Calculated properties

At the r2SCAN+rVV10 level, the band of the symmetric Si-H stretch of SiH3 bonded to Ge (one mode per cell) at the reacting site after the step SiH3CH3(g) → SiH3* + CH3* (at neighbouring atoms of two dimers in one row (bare Ge and bare Ge)) on otherwise H-terminated Si(001)-2×1 (2.4 nm² per periodic cell) (remark: the product may have lower forms) shows a ν̃_harm of 2197 1/cm, a Morse-estimated fundamental ν01 of 2120 1/cm and a harmonic band position after H → D exchange of 1563 1/cm. At the r2SCAN+rVV10 level, the band of the Si-O stretch of OH bonded to Si (mixed with the bend of OH bonded to Si; motion of the slab's own bonds; the lower in wavenumber of 2 such; one mode per cell) at the reacting site after the step Hf-O-H* + ZrCl4 → Hf-O-ZrCl3* + HCl (earlier: HfCl4 binds at O-H and loses Cl as HCl, then H2O replaces the grafted group's Cl with OH, releasing HCl (three times)) on (101)-oriented alpha-cristobalite SiO2 with 4.9 Q3 Si-OH surface sites per nm² (1.6 nm² per periodic cell) (remark: such values missed their lab check in r2SCAN+rVV10; the product may have lower forms) shows a ν̃_harm of 913 1/cm.